DFT results

Formula  Symmetry  System  Method  Result
InGa7P8  P3m1  +1% biaxial strain in the (0001) plane  PET-OMat-S (machine-learned potential)  strain energy Es 2.333 meV atom⁻¹; average in-plane normal stress (+ tensile, − compressive) 1.667 GPa
Sc2SnO5  Cmcm  -  SevenNet-0 (machine-learned potential)  frequency of the lowest Γ-point optical mode (negative values denote imaginary frequencies) 97.98 cm-1